DFT results

rhombohedral La4InGa3 (space group R-3m, #166), (11-20) face, d_slab = 13.3 Å; DFT-r2SCAN (remark: doubtful: the cell's symmetry or starting geometry may have kept it from a lower structure); surface energy: 0.92 J/m2
rhombohedral Cs3Rb2AuBi2 (space group R-3m, #166), (10-10) face, d_slab = 9.1 Å; DFT-r2SCAN; surface energy: 0.32 J/m2
monoclinic SrYO (space group C2/m, #12), (110) face, d_slab = 7.8 Å; DFT-HSE06 (remark: doubtful: it includes the strain energy of another functional's geometry); surface energy: 0.59 J/m2
Rh2Al3 (space group P-3m1), (10-10) surface, 10.8 Å film; DFT-PBEsol; surface energy: 2.15 J/m2
IrAsTe (space group P213), (001) surface, 9.2 Å film; HISS (remark: doubtful: it includes the strain energy of another functional's geometry); surface energy: 1.31 J/m2
hexagonal VFeSb (space group P63/mmc, #194), (11-20) face, d_slab = 6.5 Å; MACE-MPA-0 (machine-learned potential); surface energy: 0.91 J/m2
MgFe6Ge4 (space group R-3m), (0001) surface, 13.0 Å film; DFT-r2SCAN; surface energy: 1.46 J/m2
tetragonal Y3AgCu2 (space group P4/mmm, #123), (110) face, d_slab = 9.8 Å; MACE-MPA-0 (machine-learned potential); surface energy: 0.94 J/m2
hexagonal CsH (space group P63/mmc, #194), (10-10) face, d_slab = 18.6 Å; DFT-PBEsol; surface energy: 0.19 J/m2
monoclinic Mg4NiO5 (space group C2/m, #12), (100) face, d_slab = 12.8 Å; SevenNet-l3i5+D3(BJ) (machine-learned potential); surface energy: 3.36 J/m2
monoclinic NiTi (space group P21/m, #11), (100) face, d_slab = 5.6 Å; DFT (LDA) (remark: doubtful: it includes the strain energy of another functional's geometry); surface energy: 2.46 J/m2
Co4Ni5 (space group I4/mmm), (001) surface, 5.2 Å film; DFT-PBEsol; surface energy: 2.85 J/m2